Calculations on AgLi2I3 in C2/m with r2SCAN+rVV10 yield a G of 14 GPa and a Young's modulus of 36 GPa.
With r2SCAN+rVV10, we obtain for Cd2Sr2As2S in R-3m a G of 33 GPa and a Young's modulus of 83 GPa.
With r2SCAN+rVV10, we obtain for GaGeO6As in C2 a G of 17 GPa and a Young's modulus of 43 GPa.
With r²SCAN, we obtain for CaHf15O31 in P1 a G of 80 GPa and a Young's modulus of 210 GPa.
Calculations on Nb7Ru6B8 in Immm with r²SCAN yield a G of 131 GPa and a Young's modulus of 338 GPa.
Calculations on Mn2CuTe6 in Pbca with r²SCAN yield a G of 26 GPa and a Young's modulus of 66 GPa.
With r2SCAN+rVV10, we obtain for GeSbTe3 in R3m a G of 11 GPa and a Young's modulus of 29 GPa.
Calculations on La2SiC in P21/m with r²SCAN yield a G of 27 GPa and a Young's modulus of 70 GPa.
With r²SCAN, we obtain for Al8Nb3Ti in P4/mmm a G of 102 GPa and a Young's modulus of 244 GPa.
Calculations on ScPt5Ge in P4/mmm with LDA yield a G of 95 GPa and a Young's modulus of 252 GPa.
Calculations on W3Zn3O8 in R-3m with r²SCAN yield a G of 79 GPa and a Young's modulus of 211 GPa.
With r2SCAN+rVV10, we obtain for LiGeO2F in Pm a G of 98 GPa and a Young's modulus of 244 GPa.